hexagonal Cr$_{3}$SnGe$_{2}$ (P6/mmm) was studied in LDA (VWN), where its density of states within about 0.2 eV of the Fermi level equals 0.930 states/eV per atom. L12 FeCu$_{3}$ (Pm$\bar{3}$m) was studied in r2SCAN (remark: not the ground state), where its density of states within about 0.2 eV of the Fermi level equals 1.197 states/eV per atom, its mean Fermi velocity equals 2.326 10⁵ m/s, its spin polarisation near the Fermi level equals -73.83 % and its largest spin moment on one atom equals 3.069 μB. Within HSE06, orthorhombic NbWIr$_{2}$ (Pmmm) is found to have a density of states within about 0.2 eV of the Fermi level of 0.542 states/eV per atom and a mean Fermi velocity of 7.172 10⁵ m/s. Within PBEsol, orthorhombic CaMgAgAuGa (C222$_{1}$) is found to have a density of states within about 0.2 eV of the Fermi level of 0.460 states/eV per atom.